DFT results

* SnSr3Te4 [#25], -1% uniaxial strain along [001]: PBEsol volume per atom 35.0 Å³ per atom
* Al2Ga2B3N7 [#44]: r²SCAN computed band gap 3.05 eV
* NdCeMg4Si4 [#139], +2.25% shear strain between [110] and [001]: MS-PBEl density of states N(E) averaged over approximately E_F ± 0.2 eV 0.691 states/eV per atom, spin polarization around the Fermi energy 57.52 %, max. atomic spin moment m_s 2.841 μ_B
* Ni2Co3RuTa2 [#65]: vdW-DF-cx magnetic moment per atom 0.25 μB/atom
* MgCdZn2S4 [I-42m], +0.75% biaxial strain in the (001) plane: TASK computed minimum vertical band gap 3.712 eV
* Ga2Mn2Si [#164], no spin: vdW-DF2 density of states N(E) averaged over approximately E_F ± 0.4 eV 1.277 states/eV per atom
* CoOs2Ge [#216]: LDA magnetic moment per atom 0.38 μB/atom
* ordered Sb2S0.5Se2.5 [#12]: r²SCAN mean Sb-site bond distance (CN = 6) 2.908 Å